First-principles data

Compound, Space group, Functional, Lowest ω_opt(Γ) (< 0 if imaginary) [1/cm]
tetragonal Tl2FeGeTe4, No. 121, SevenNet-l3i5 (machine-learned potential), 16.83
ZrTiSi2, Pmn21, MACE-MPA-0 (machine-learned potential), 128.7
monoclinic ordered W0.25Mo0.75S2, No. 8, PET-OMat-S+D3(BJ) (machine-learned potential), 142.8
rhombohedral ordered Ga0.2Al0.8As0.8Sb0.2, No. 160, PET-MAD-S 1.6 (machine-learned potential), 43.48
AuCuSb2, P-3m1, PET-OMAD-S (machine-learned potential), 73.66
rhombohedral SrCdF4, No. 166, PET-MAD-S 1.6 (machine-learned potential), 85.30
YSc2In3N6, C2/m, SevenNet-l3i5+D3(BJ) (machine-learned potential), 109.8
tetragonal YAgIn, No. 107, PBE, 97.73
trigonal Zn3SeTe2, No. 156, Stillinger-Weber (force field), 54.86
monoclinic ordered ZnS0.8Se0.2, No. 8, Stillinger-Weber (force field), 95.52
rhombohedral ordered In0.8Al0.2P0.6As0.4, No. 160, PET-OMat-S (machine-learned potential), 34.08
tetragonal ordered GaP0.4As0.4Sb0.2, No. 119, PBEsol, 47.17
tetragonal RuPdZnPb, No. 99, PBEsol, 86.77
orthorhombic NaCoF4, No. 65, PBEsol, 44.91
AuCuSn8, C222, MACE-MPA-0 (machine-learned potential), 19.42
Cd3Hg2S4Se, R3m, MACE-MPA-0+D3(BJ) (machine-learned potential), 16.51